Simulation summary

Formula & Symmetry & Case & Theory & Result \\
\hline
GaTe & - & free-standing 2D crystal & DFT-HSE06 & calculated widest gap near the Fermi level 2.128 eV; calculated gap between filled and empty levels 2.128 eV \\
tetragonal Ni4AgCuSn2 & P4/mmm & - & AM05 & density of states within about 0.4 eV of the Fermi level 0.588 states/eV per atom \\